DFT results

scalar-relativistic r2SCAN gives an isolated pair of neutral Al and K atoms (lowest electronic state found, spin-unrestricted) a net number of unpaired spins (0.125 Å apart) of 0.00, a net number of unpaired spins (0.15 Å apart) of 2, a net number of unpaired spins (0.2 Å apart) of 0.00, a net number of unpaired spins (0.25 Å apart) of 0.00, a net number of unpaired spins (0.3 Å apart) of 0.00 and a net number of unpaired spins (0.35 Å apart) of 0.00.
r2SCAN with HSE06 band edges gives B on Zn's site in Zn2SnO4 (space group P4122) (on the 4a site with 6 O neighbours at a mean 2.13 Å, with the pure elements as reservoirs) (remark: not checked against measurements) a formation energy with Fermi level in mid gap of -1.58 eV and a most stable charge with Fermi level in mid gap of 1 e.
harmonic transition-state theory on r2SCAN+rVV10//rev-vdW-DF2 gives the reaction SiHI2* → SiI2* + H* on Si-terminated TiSi(210) (axes b < c < a) (remark: the same calculation in rev-vdW-DF2 missed its lab check on barriers; a bond is so stretched that an adsorbate may be little more than its pieces; the barrier may be far too high, as the path may not begin at the reactant's lowest pose) a log10 of the forward rate constant in s⁻¹ (200 °C) of 8.9, a log10 of the forward rate constant in s⁻¹ (300 °C) of 9.7, a log10 of the forward rate constant in s⁻¹ (400 °C) of 10.3 and a log10 of the backward rate constant in s⁻¹ (300 °C, per site at unit coverages) of 10.0.
r2SCAN+rVV10 predicts that wz-Ga₀.₇₅Sc₀.₂₅N with a cation-site Y concentration of 2.08% (0 GPa, Ga₃₅Sc₁₂YN₄₈ quasirandom supercell, single configuration, one polar domain) has a clamped-ion piezoelectric constant e33 of -0.88 C/m², an internal-strain part of the piezoelectric constant e33 of 2.48 C/m² and a clamped-ion elastic constant C33 of 375 GPa.
r²SCAN gives the oxygen–oxygen complex (O_N–O_N) in 2H-aluminum nitride (q = 0) (remark: such values missed their lab check, which had only other elements) an initial-state Al 2p binding-energy shift from the perfect crystal (one atom 3.0 Å from the defect's centre, the higher in value of 2 sorts there) of 0.32 eV and an initial-state Al 2p binding-energy shift from the perfect crystal (one atom 4.0 Å from the defect's centre) of -0.65 eV.
PBEsol on r2SCAN geometries predicts that Sc on Ti's site at the coherent twin boundary through the cations on (111) in titanium nitride (TiN) (space group Fm3̄m) (remark: not checked against measurements) has a segregation energy (on the site nearest the fault plane, negative if bound) of 0.118 eV and a segregation energy (on the lowest site near the fault, negative if bound) of -0.044 eV.
HSE06 + transition-state theory with a kT/h prefactor predicts that an undercoordinated Si atom with one dangling bond and one bond each to Ge, O and Si in the vicinity of the interface of SiO₂ with strained Si₀.₅Ge₀.₅(001) lattice-matched to Si (0.7 Å into the Si0.5Ge0.5 from interface 2, total charge +1, reaction: Si-H → bare Si + H in a nearby bond) (remark: one path at one site in one model; the products have a lower arrangement; this method missed its lab check) has a log10 of the zero-point-corrected reverse rate per second (at 125 °C) of 10.7 and a log10 of the zero-point-corrected reverse rate per second (at 400 °C) of 11.8.
CCSD(T)//ωB97X-D3(BJ) predicts that the gas-phase dissociation YMe3 → YMe2 + CH3 (remark: not checked against measurements) has a bond dissociation energy at 0 K of 2.82 eV.
HSE06 gives the silicon interstitial in zinc-blende boron nitride (remark: a lower state may be missing; the guest may have taken a host atom's site; the host's gap may be too narrow; this method missed its lab check) a transition level above valence band (+4/+2) of 0.88 eV, a transition level below conduction band (+4/+2) of 4.91 eV, a transition level above valence band (+2/0) of 2.83 eV and a transition level below conduction band (+2/0) of 2.96 eV.
RPBE//r2SCAN+rVV10 gives an uncovered Ni(110) surface (A = 0.68 nm² per surface cell) (remark: its electronic state is in doubt) a work function of 4.31 eV.
GGA-PBEsol gives perovskite SrTiO3 with 1 Hf for Ti in 4 formula units ((111) film at +2% biaxial strain, space group P1, pseudocubic axes a ≤ b ≤ c, single domain at 0 K and fixed strain) (remark: the same calculation in r2SCAN+rVV10 missed its lab check; a very soft mode makes the permittivity uncertain normal to the film; for one orientation of the dopants; the cell is polar, so this may be a frozen ferroelectric's response; omits the quantum motion that keeps real SrTiO3 non-polar) a lowest principal static permittivity of 44.7, a middle principal static permittivity of 69.1 and a highest principal static permittivity of 92.0.
RPBE//r2SCAN+rVV10 gives the reaction H* + H* → H2(g) (recombinative desorption) at neighbouring atoms of two dimers in one row (Si-H and Si-H) on otherwise clean Si(001)-2×1, with one As atom as the first atom's partner in its dimer (2.36 nm² cell) (remark: not checked against measurements; a bare dimer is flat rather than buckled in some state; includes a rearrangement after desorption) a desorption energy of the gaseous product of -0.23 eV.
GGA-PBEsol gives rutile-type TiO₂ with 1 Al on the Ti sublattice and 1 F on the O sublattice per 16-formula-unit cell (stress-free Cm structure, most stable atomic arrangement found, ideal rutile cell setting (a ≤ b)) (remark: not checked against measurements; undoped rutile TiO2 comes out much too soft; includes local shifts around the defects) a mean polar displacement of Ti along a of 0.016 Å, a mean polar displacement of Ti along b of 0.016 Å and a mean polar displacement of Ti along c of 0.030 Å.
r2SCAN with spin–orbit coupling + Boltzmann transport with a constant relaxation time predicts that strontium triarsenide (SrAs₃) (space group C2/m) (crystal structure from r²SCAN, lattice constants ordered c < b < a) (remark: the same calculation in r2SCAN missed its lab check on Hall coefficients for a constant mean free path; without dispersion, so weakly bound layers or chains may lie too far apart; its Fermi surface is small, so slight doping could change this greatly; the mean Hall coefficient's sign depends on the scattering that is assumed; so anisotropic that a polycrystal's value can lie far from the mean) has an ordinary weak-field Hall coefficient at 295 K (negative if electron-like) (averaged over directions) of 49.2 ×10⁻¹⁰ m³/C.
rev-vdW-DF2//r2SCAN+rVV10 gives the reaction N-H* + Mo(C6H6)2 → N-Mo(C6H6)(C6H6·H)* on non-crystalline Si₃N₄ with 4.3 surface NH₂ and 4.3 surface NH per square nanometer (slab cell with a surface area of 1.16 nm²) (remark: not checked against measurements; a structure isn't fully relaxed; its edge-sharing tetrahedra may be unusually reactive; one patch of a glass that a learned potential made; the slab has a lower form) a reaction energy (from the separated reactants to the adsorbed products) of 0.33 eV.
transition-state theory on rev-vdW-DF2//r2SCAN+rVV10 gives the reaction H2 → H* + H* on Rh (111), bare (0.99 nm² supercell, gas pressure 10 Pa) (remark: r2SCAN+rVV10 missed its lab check on barriers; its electronic state is in doubt; no saddle was found; r2SCAN+rVV10's magnetism here may be an artefact) a log10 of the reaction probability per collision (250 °C) of 0.0.